Calculated properties

formula  space group  case  theory  remark  only stable charge [e]
B4C (boron carbide)  Cm  point defect Na_i  DD-RSH-CAM  a lower state may be missing; the carriers may be the host's own; a further charge may be stable; this method missed its lab check  1
wurtzite GaN  P63mc  Er on Ga's site  HSE06  -  0.00
In3AlAs4  P-43m  interstitial O, an ordered alloy  DD-RSH-CAM  a lower state may be missing; this method missed its lab check  0.00
2H-tungsten disulfide  -  point defect Mo_W  HSE06  -  0.00
orthorhombic antimony selenide  Pnma  point defect In_Sb, 4c Wyckoff site, 5 Se neighbors, mean distance 2.84 Å  r²SCAN+rVV10 with HSE06 band edges  a further charge may be stable  0.00
zinc blende Ge0.5Si0.5  F-43m  point defect Pb_Si  HSE06  -  0.00
rhombohedral Sb2Te3  R-3m  Ti on Sb's site  HSE06  a further charge may be stable; this method missed its lab check  0.00
Ge (germanium)  -  point defect O_i  DD-RSH-CAM  a further charge may be stable; a lower state may be missing; this method missed its lab check  0.00
As2Se3 (arsenic triselenide)  C2/m  point defect Sb_As, 4i Wyckoff site, 3 Se neighbours, mean distance 2.47 Å  HSE06  this method missed its lab check  0.00
Dy2O3  Ia-3  Y on Dy's site, on the 8a site with 6 O neighbours at a mean 2.28 Å  r²SCAN with HSE06 band edges  -  0.00
AlAs (aluminum arsenide)  -  point defect P_As  HSE06  -  0.00
hexagonal cadmium selenide  -  point defect Co_Cd  HSE06  this method missed its lab check  0.00
α-tin monoxide  P4/nmm  point defect Pt_i  r²SCAN+rVV10 with HSE06 band edges  a lower state may be missing; a further charge may be stable; this method missed its lab check  0.00
Cu2O  Pn-3m  Li on Cu's site  HSE06  -  0.00
AlSb  F-43m  La on Al's site  DD-RSH-CAM  -  0.00
Ta3N5  Cmcm  Nb on Ta's site, on the 8f site with 6 N neighbours at a mean 2.09 Å  HSE06  a lower state may be missing  0.00
alpha-As2Te3  C2/m  Y on As's site, on the 4i site with 3 Te neighbours at a mean 2.67 Å  DD-RSH-CAM  a lower state may be missing; this method missed its lab check  0.00
zircon-type hafnium silicate  -  point defect Na_i  DD-RSH-CAM  a lower state may be missing; the carriers may be the host's own; a further charge may be stable; this method missed its lab check  1
CuAu-ordered Ga0.5Al0.5As  P-4m2  point defect Y_Al, atomically ordered alloy  DD-RSH-CAM  -  0.00
ordered Ge0.25Si0.75  P-4m2  point defect Mo_i, atomically ordered alloy  r²SCAN with HSE06 band edges  a lower state may be missing; a further charge may be stable; this method missed its lab check  0.00
GaP (gallium phosphide)  -  point defect N_P  r²SCAN with HSE06 band edges  a further charge may be stable  0.00
BN  F-43m  Ga on B's site  DD-RSH-CAM  -  0.00
α-GeTe  R3m  Zn on Ge's site  HSE06  a further charge may be stable; this method missed its lab check  0.00
rhombohedral indium gallium zinc oxide (ZnInGaO<sub>4</sub>)  No. 160  Er replacing In  r²SCAN with HSE06 band edges  a further charge may be stable  0.00
ZnSe (zinc selenide)  -  point defect Mg_Zn  HSE06  -  0.00
GaAs (gallium arsenide)  -  point defect N_As  HSE06  -  0.00
indium(III) phosphide  -  Er at the In position  r²SCAN+rVV10 with HSE06 band edges  -  0.00
InSb (indium antimonide)  -  point defect As_Sb  DD-RSH-CAM  this method missed its lab check  0.00
B-niobium pentoxide  -  point defect Ta_Nb  r²SCAN with HSE06 band edges  a further charge may be stable  0.00
cubic SrTiO3  Pm-3m  Pb on Sr's site  HSE06  a further charge may be stable  0.00
InAs (indium arsenide)  -  point defect K_In  DD-RSH-CAM  a further charge may be stable; this method missed its lab check  0.00
2H-WSe2  P63/mmc  interstitial Ar  r²SCAN+rVV10 with HSE06 band edges  a lower state may be missing  0.00